Calculated properties

With r2SCAN+rVV10, we obtain for butanoic acid adsorbed on clean Mo(110) (lateral cell area: 1.12 nm²) a minimum interatomic distance between C of the adsorbed molecule and Mo of the substrate surface of 2.16 Å, a minimum interatomic distance between O of the adsorbed molecule and Mo of the substrate surface of 2.14 Å, a largest C-O bond stretch on adsorption of 20 % and a net Bader charge of the adsorbed molecule of -1.04 e.